{"compound": "YV2Sn2", "space_group": "I4/mmm", "system": "on the lattice of YV2Ge2", "method": "LAK", "density of states within about 0.2 eV of the Fermi energy [states/eV per atom]": 0.432}
{"compound": "BaZnTe2O7", "space_group": "Ama2", "system": "biaxial ε∥ = -3%, (001) plane", "method": "DFT (PBEsol)", "lowest q = 0 optical phonon frequency ν_opt (minus sign if imaginary) [cm^-1]": 30.65}